[HSE06] Ca4PtAu, (101) film, about 12 Å thick ({111} on the underlying cubic axes): electron work function = 2.79 eV
[BEEF-vdW] orthorhombic Ga5NiPdSr (100) [Imm2], thickness t = 10.0 Å: electron work function = 4.16 eV